Calculated properties

- OH-terminated amorphous HfO2 (6.7 OH nm⁻²), reaction O-H* + HfCl4 → O-HfCl3* + HCl at a full inhibitor layer of butanoic acid (bound by nPrCOOH + OH* → C4H7O2* + H2O; 5.0 per nm²), A = 1.19 nm², P = 10 Pa: transition-state theory on ωB97M-V//r2SCAN+rVV10 (remark: not checked against measurements; a lower path may exist; from a constrained structure, not a true saddle; one patch of a glass that a learned potential made; with estimated vibrations) log10 of the surface reaction rate constant relative to the adsorbed state, k in s⁻¹, T = 250 °C -17.0